First-principles data

C₄H₁₂ORe (#15)
functional: r²SCAN+rVV10
electric field gradient (EFG) Vzz at rhenium nuclei: 58.3 ×10²¹ V/m²
η of the EFG at Re: 0.00
magnitude of the Re quadrupole coupling constant: 2735 MHz
highest-frequency Re NQR line: 821 MHz
electric field gradient (EFG) Vzz at oxygen nuclei: 0.85 ×10²¹ V/m²
η of the EFG at O: 0.04

Zr₆CoSn₂ (#189)
functional: r2SCAN meta-GGA
electric field gradient (EFG) Vzz at cobalt nuclei: 9.05 ×10²¹ V/m²
η of the EFG at Co: 0.00
magnitude of the Co quadrupole coupling constant: 91.9 MHz
highest-frequency Co NQR line: 19.7 MHz
electric field gradient (EFG) Vzz at tin nuclei: 16.2 ×10²¹ V/m²
η of the EFG at Sn: 0.00

RbHIBr (#6)
functional: r²SCAN+rVV10
electric field gradient (EFG) Vzz at bromine nuclei: 35.8 ×10²¹ V/m²
η of the EFG at Br: 0.09
magnitude of the Br quadrupole coupling constant: 267 MHz
highest-frequency Br NQR line: 134 MHz

Sr2CoUO6 (P21/c)
functional: r²SCAN+U
electric field gradient (EFG) Vzz at strontium nuclei: -4.41 ×10²¹ V/m²
η of the EFG at Sr: 0.47
magnitude of the Sr quadrupole coupling constant: 32.5 MHz
highest-frequency Sr NQR line: 5.32 MHz
electric field gradient (EFG) Vzz at cobalt nuclei: 9.53 ×10²¹ V/m²
η of the EFG at Co: 0.16

MgVBr₄ (#10)
functional: r²SCAN+U+rVV10
electric field gradient (EFG) Vzz at magnesium nuclei: 0.099 ×10²¹ V/m²
η of the EFG at Mg: 0.33
magnitude of the Mg quadrupole coupling constant: 0.477 MHz
highest-frequency Mg NQR line: 0.140 MHz
electric field gradient (EFG) Vzz at vanadium nuclei: -0.119 ×10²¹ V/m²
η of the EFG at V: 0.84

Ba2Fe2Ge2N (C2/m)
functional: r2SCAN meta-GGA
electric field gradient (EFG) Vzz at barium nuclei: 3.09 ×10²¹ V/m²
η of the EFG at Ba: 0.51
magnitude of the Ba quadrupole coupling constant: 17.7 MHz
highest-frequency Ba NQR line: 9.20 MHz
electric field gradient (EFG) Vzz at iron nuclei: -4.22 ×10²¹ V/m²
η of the EFG at Fe: 0.27

NbSn₂ (#70)
functional: r2SCAN meta-GGA
electric field gradient (EFG) Vzz at niobium nuclei: -9.46 ×10²¹ V/m²
η of the EFG at Nb: 0.17
magnitude of the Nb quadrupole coupling constant: 73.2 MHz
highest-frequency Nb NQR line: 12.2 MHz

YScPd₂Al₄ (#38)
functional: r2SCAN meta-GGA
electric field gradient (EFG) Vzz at yttrium nuclei: 6.10 ×10²¹ V/m²
η of the EFG at Y: 0.89
electric field gradient (EFG) Vzz at scandium nuclei: -2.51 ×10²¹ V/m²
η of the EFG at Sc: 0.72
magnitude of the Sc quadrupole coupling constant: 13.4 MHz
highest-frequency Sc NQR line: 2.71 MHz

Ti2PbC (P63/mmc)
functional: r2SCAN meta-GGA
electric field gradient (EFG) Vzz at titanium nuclei: 2.64 ×10²¹ V/m²
η of the EFG at Ti: 0.00
magnitude of the Ti quadrupole coupling constant: 15.7 MHz
highest-frequency Ti NQR line: 3.37 MHz
electric field gradient (EFG) Vzz at lead nuclei: -66.1 ×10²¹ V/m²
η of the EFG at Pb: 0.00

Na₈SnP₄ (#227)
functional: r2SCAN meta-GGA
electric field gradient (EFG) Vzz at tin nuclei: 0.00 ×10²¹ V/m²
electric field gradient (EFG) Vzz at phosphorus nuclei: 8.11 ×10²¹ V/m²
η of the EFG at P: 0.00

Ca₂Mg₃In₅ (#72)
functional: r2SCAN meta-GGA
electric field gradient (EFG) Vzz at calcium nuclei: 1.25 ×10²¹ V/m²
η of the EFG at Ca: 0.16
magnitude of the Ca quadrupole coupling constant: 1.23 MHz
highest-frequency Ca NQR line: 0.264 MHz

V₄GaC₂Sb (#187)
functional: r2SCAN meta-GGA
electric field gradient (EFG) Vzz at gallium nuclei: -13.5 ×10²¹ V/m²
η of the EFG at Ga: 0.00
magnitude of the Ga quadrupole coupling constant: 55.7 MHz
highest-frequency Ga NQR line: 27.9 MHz
electric field gradient (EFG) Vzz at carbon nuclei: 0.17 ×10²¹ V/m²
η of the EFG at C: 0.00

RbKTe5 (Cm)
functional: r²SCAN+rVV10
electric field gradient (EFG) Vzz at rubidium nuclei: -2.07 ×10²¹ V/m²
η of the EFG at Rb: 0.42
magnitude of the Rb quadrupole coupling constant: 6.68 MHz
highest-frequency Rb NQR line: 3.44 MHz
electric field gradient (EFG) Vzz at potassium nuclei: -0.78 ×10²¹ V/m²
η of the EFG at K: 0.46

Ti₂NbC (#166)
functional: r2SCAN meta-GGA
electric field gradient (EFG) Vzz at titanium nuclei: -0.31 ×10²¹ V/m²
η of the EFG at Ti: 0.00
magnitude of the Ti quadrupole coupling constant: 1.82 MHz
highest-frequency Ti NQR line: 0.391 MHz
electric field gradient (EFG) Vzz at niobium nuclei: 1.99 ×10²¹ V/m²
η of the EFG at Nb: 0.00

MgFe₂O₄ (#227)
functional: r²SCAN+U
electric field gradient (EFG) Vzz at magnesium nuclei: -0.027 ×10²¹ V/m²
η of the EFG at Mg: 0.00
magnitude of the Mg quadrupole coupling constant: 0.130 MHz
highest-frequency Mg NQR line: 0.039 MHz
electric field gradient (EFG) Vzz at iron nuclei: -1.64 ×10²¹ V/m²
η of the EFG at Fe: 0.06

NiRh₂Sn₄ (#12)
functional: r2SCAN meta-GGA
electric field gradient (EFG) Vzz at nickel nuclei: -3.15 ×10²¹ V/m²
η of the EFG at Ni: 0.83
magnitude of the Ni quadrupole coupling constant: 12.3 MHz
highest-frequency Ni NQR line: 6.84 MHz
electric field gradient (EFG) Vzz at rhodium nuclei: 4.88 ×10²¹ V/m²
η of the EFG at Rh: 0.38

Ag₂V₃PoS₆ (#189)
functional: r2SCAN meta-GGA
electric field gradient (EFG) Vzz at polonium nuclei: 188 ×10²¹ V/m²
η of the EFG at Po: 0.02

V₂P (#62)
functional: r2SCAN meta-GGA
electric field gradient (EFG) Vzz at phosphorus nuclei: 2.83 ×10²¹ V/m²
η of the EFG at P: 0.26

Sc₄C₂BiSb (#187)
functional: r2SCAN meta-GGA
electric field gradient (EFG) Vzz at carbon nuclei: 0.47 ×10²¹ V/m²
η of the EFG at C: 0.00
electric field gradient (EFG) Vzz at bismuth nuclei: -79.6 ×10²¹ V/m²
η of the EFG at Bi: 0.00
magnitude of the Bi quadrupole coupling constant: 812 MHz
highest-frequency Bi NQR line: 135 MHz

TiTa₂Ru₃ (#123)
functional: r2SCAN meta-GGA
electric field gradient (EFG) Vzz at titanium nuclei: -0.62 ×10²¹ V/m²
η of the EFG at Ti: 0.00
magnitude of the Ti quadrupole coupling constant: 3.69 MHz
highest-frequency Ti NQR line: 0.790 MHz
electric field gradient (EFG) Vzz at tantalum nuclei: 2.17 ×10²¹ V/m²
η of the EFG at Ta: 0.00

BaCrN₃ (#11)
functional: r2SCAN meta-GGA
electric field gradient (EFG) Vzz at barium nuclei: 2.62 ×10²¹ V/m²
η of the EFG at Ba: 0.34
magnitude of the Ba quadrupole coupling constant: 14.9 MHz
highest-frequency Ba NQR line: 7.61 MHz
electric field gradient (EFG) Vzz at chromium nuclei: 0.82 ×10²¹ V/m²
η of the EFG at Cr: 0.38

SrIn₄ (#63)
functional: r2SCAN meta-GGA
electric field gradient (EFG) Vzz at strontium nuclei: 1.16 ×10²¹ V/m²
η of the EFG at Sr: 0.10
magnitude of the Sr quadrupole coupling constant: 8.54 MHz
highest-frequency Sr NQR line: 1.42 MHz

La₆Ir₄Pd (#121)
functional: r2SCAN meta-GGA
electric field gradient (EFG) Vzz at palladium nuclei: -16.4 ×10²¹ V/m²
η of the EFG at Pd: 0.00
magnitude of the Pd quadrupole coupling constant: 261 MHz
highest-frequency Pd NQR line: 78.4 MHz

KYS₂ (#166)
functional: r²SCAN+rVV10
electric field gradient (EFG) Vzz at sulfur nuclei: -0.071 ×10²¹ V/m²
η of the EFG at S: 0.00
magnitude of the S quadrupole coupling constant: 0.119 MHz
highest-frequency S NQR line: 0.060 MHz